First-principles data

atomic H on B-precovered Ru(101̄5) (23.6 B/nm²) (cell cross-section 1.35 nm^2) was studied in rev-vdW-DF2 (remark: this method missed its lab check on clean surfaces; the search may have missed a lower arrangement of the layer), where its formation energy (against H2(g)) equals -0.71 eV and its change in adsorption energy from the clean surface (positive if weaker) equals -0.07 eV.
Al(N(CH3)2)(acac) adsorbed on Al-terminated NiAl(100) (acac: acetylacetonate) was studied in r2SCAN+rVV10//rev-vdW-DF2 (remark: the same calculation in rev-vdW-DF2 missed its lab check), where its formation energy (against Al(s), CH4(g), H2O(g), NH3(g) and H2(g)) equals 2.58 eV.
Si substituting for C close to the interface between SiO₂ and 4H-SiC(11̄00) (5.6 Å into the 4H-SiC from interface 2, at a site bonded to 4 Si, Fermi level at the VBM of 4H-SiC, against Si and graphite) was studied in r2SCAN (remark: one site in one model; not checked against measurements), where its formation energy (charge +2) equals 4.47 eV, its formation energy (charge +1) equals 4.22 eV and its formation energy (charge 0) equals 4.35 eV.
Within HSE06 (relaxed in HSE06), interstitial F in amorphous InGaZnO4 of low density (5.24 g/cm³) (at a site where it rests at charge -1 as a fluoride ion, with F bonded to Zn at 2.05 Å, In at 2.19 Å, Fermi level at the conduction band minimum, against ½F2) (remark: a learned potential made the glass; not checked against measurements; one site in one model) is found to have a formation energy (charge -1) of -3.21 eV.